First-principles data

When ReVS4 [P-6m2, No. 187] is calculated with PBE+D3(BJ), the ΔE<sub>f</sub> is -0.71 eV/atom.
When HfSSe [P-3m1] (P-3m1 order with 12% unlike pairs) is calculated with r2SCAN (remark: doubtful: it includes the strain energy of another functional's geometry), the ΔE<sub>f</sub> is -1.68 eV/atom.
We ran PBE+D4 on Ba2AuGaO4 [P4/mmm] (remark: doubtful: it includes the strain energy of another functional's geometry) and found that its ΔE<sub>f</sub> is -1.67 eV/atom.
We ran MS2 on BaIr<sub>2</sub>B<sub>2</sub> [I4/mmm, No. 139] (remark: doubtful: it includes the strain energy of another functional's geometry) and found that its ΔE<sub>f</sub> is -0.35 eV/atom.